Simulation summary

| crystal | space group | case | method | remark | log₁₀ Keq for the pairing reaction X + Y ⇌ XY at 100 °C (dilute limit, concentrations normalized per host atom) | log₁₀ Keq for the pairing reaction X + Y ⇌ XY at 400 °C (dilute limit, concentrations normalized per host atom) |
|---|---|---|---|---|---|---|
| Cu | Fm-3m | W-O pair (W on Cu's site and interstitial O), 108-site supercell | RPBE on rescaled r2SCAN geometries | not checked against measurements; only an order of magnitude, with no vibrational entropy | 10.6 | 6.3 |
| Al | Fm-3m, #225 | interstitial H-H pair, periodic simulation cell of 108 sites | r2SCAN | not checked against measurements; only an order of magnitude, with no vibrational entropy | 1.4 | 0.9 |